First-principles data

monoclinic MgBe2ZnSe3S (Cm) | PET-OMat-S (machine-learned potential) | modulus of rigidity (Hill average) 32.26 GPa | E_VRH 82.68 GPa | highest Γ-point phonon frequency of the simulation cell 511.0 cm-1 | energy of mixing ΔE_mix (reference states: MgBe2ZnSe4 and MgBe2ZnS4, both in space group P-42m) 7.867 meV per atom | Voigt-Reuss-Hill Poisson ratio ν_VRH 0.282 | polycrystalline P-wave velocity 5.241 km/s
cubic PdSn2 (Fm-3m) | PET-OMAD-S (machine-learned potential) | modulus of rigidity (Hill average) 14.50 GPa | E_VRH 41.23 GPa | elastic stiffness c11 115.7 GPa | elastic stiffness c12 73.22 GPa | elastic stiffness c44 11.19 GPa | Voigt-Reuss-Hill Poisson ratio ν_VRH 0.421
orthorhombic HfPtSi (Imm2) | PET-OMAD-S (machine-learned potential) | modulus of rigidity (Hill average) 86.65 GPa | E_VRH 224.0 GPa | structural energy difference relative to the Pnma form 35.87 meV per atom | Voigt-Reuss-Hill Poisson ratio ν_VRH 0.293 | polycrystalline P-wave velocity 4.646 km/s | polycrystalline shear wave velocity 2.516 km/s
orthorhombic Sr4BiAs (Cmcm) | PET-OMAD-S (machine-learned potential) | modulus of rigidity (Hill average) 20.20 GPa | E_VRH 48.84 GPa | Voigt-Reuss-Hill Poisson ratio ν_VRH 0.209 | polycrystalline P-wave velocity 3.298 km/s | polycrystalline shear wave velocity 2.001 km/s | Debye temperature from elastic constants 201.7 K
monoclinic AlPSeS2 (C2/m) | PET-OMAD-S+D3(BJ) (machine-learned potential) | modulus of rigidity (Hill average) 10.93 GPa | E_VRH 28.84 GPa | highest Γ-point phonon frequency of the simulation cell 482.3 cm-1 | energy of mixing ΔE_mix (reference states: AlPSe3 and AlPS3, both in space group C2/m) 29.54 meV per atom | Voigt-Reuss-Hill Poisson ratio ν_VRH 0.320
trigonal NaSrGaF6 (P312) | PET-MAD-S 1.6 (machine-learned potential) | modulus of rigidity (Hill average) 23.83 GPa | E_VRH 63.13 GPa | elastic stiffness c11 93.22 GPa | elastic stiffness c12 52.24 GPa | elastic stiffness c13 45.94 GPa | elastic stiffness c33 72.74 GPa
orthorhombic Co5Si (Cmmm) | r2SCAN (remark: doubtful) | modulus of rigidity (Hill average) 68.69 GPa | E_VRH 183.1 GPa | Voigt-Reuss-Hill Poisson ratio ν_VRH 0.333 | polycrystalline P-wave velocity 5.784 km/s | polycrystalline shear wave velocity 2.894 km/s | Debye temperature from elastic constants 436.0 K
monoclinic LiHg2TlSe3S (Cm) | PET-MAD-S 1.6 (machine-learned potential) | modulus of rigidity (Hill average) 13.64 GPa | E_VRH 36.60 GPa | highest Γ-point phonon frequency of the simulation cell 365.9 cm-1 | energy of mixing ΔE_mix (reference states: LiHg2TlS4 and LiHg2TlSe4, both in space group I-42m) 0.850 meV per atom | Voigt-Reuss-Hill Poisson ratio ν_VRH 0.341 | polycrystalline P-wave velocity 2.923 km/s
trigonal BaAlAs2O8 (P-3m1) | MACE-MPA-0 (machine-learned potential) | modulus of rigidity (Hill average) 28.99 GPa | E_VRH 76.24 GPa | elastic stiffness c11 142.2 GPa | elastic stiffness c12 69.04 GPa | elastic stiffness c13 35.42 GPa | elastic stiffness c33 86.59 GPa
orthorhombic Rb2PdTeSe (Imm2) | PET-OMat-S (machine-learned potential) | modulus of rigidity (Hill average) 9.61 GPa | E_VRH 25.32 GPa | Voigt-Reuss-Hill Poisson ratio ν_VRH 0.317 | polycrystalline P-wave velocity 2.736 km/s | polycrystalline shear wave velocity 1.415 km/s | Debye temperature from elastic constants 146.3 K
tetragonal YRhGe3 (I4mm) | PET-MAD-S 1.6 (machine-learned potential) | modulus of rigidity (Hill average) 28.83 GPa | E_VRH 78.83 GPa | elastic stiffness c11 126.1 GPa | elastic stiffness c12 89.47 GPa | elastic stiffness c13 75.21 GPa | elastic stiffness c33 159.3 GPa
AgNi2Co3 (P4/mmm) | EAM (force field) (remark: doubtful: it relaxed to a cell whose proportions differ from the given one's by over 8%) | modulus of rigidity (Hill average) 53.59 GPa | E_VRH 144.0 GPa | elastic stiffness c11 237.3 GPa | elastic stiffness c12 86.12 GPa | elastic stiffness c13 139.3 GPa | elastic stiffness c33 174.0 GPa